r2SCAN with HSE06 band edges gives P vacancy in wurtzite BP [P63mc] a transition level (+1/−1) above E_v of 0.47 eV, a transition level (+1/−1) below E_c of 1.24 eV, a double acceptor level (−1/−2) above E_v of 1.11 eV and a double acceptor level (−1/−2) below E_c of 0.60 eV.
r2SCAN+U gives the (10-14) facet of CaNi(CO3)2 [R-3] (top layer O, then O and C) a surface energy γ of 0.56 J/m2.
r2SCAN with HSE06 band edges gives Mg on the W site in tetragonal strontium magnesium tungstate (remark: further charges may be stable) a number of unpaired spins in charge state -2 of 2, a number of unpaired spins in charge state -3 of 1 and a number of unpaired spins in charge state -4 of 0.00.
r2SCAN gives the (101) facet of Li2SnS3 [C2/c] (top layer Li2SnS3, then Li2SnS3) a surface energy γ of 0.35 J/m2.
r2SCAN+U predicts that the (100) surface of KNiPO4·H2O [Pmn21] (ending in O over H) has a filled surface-state level above E_v of 0.29 eV, an unoccupied surface-state depth (E_c − E_ss) of 0.74 eV and a direction-averaged surface stress (tensile positive) of -0.3 N/m.
r2SCAN+rVV10 predicts that the (101) facet of Ba8Bi4OF2 [I4/mmm] (top layer a half layer of BaO, then Ba) has a surface energy γ of 0.63 J/m2.
r2SCAN gives the (001) facet of double perovskite La2ZnRhO6 (top layer La2O2, then 2 O) a work function of 2.94 eV.
r2SCAN predicts that the (100) facet of Ba3Bi4O12 [Im-3m] (top layer 4 O, then 4 Bi and, on the other side, top layer Ba3O4, then 4 O) has a mean surface energy γ of 0.73 J/m2 and a tensile surface stress averaged over both faces and all in-plane directions of 0.7 N/m.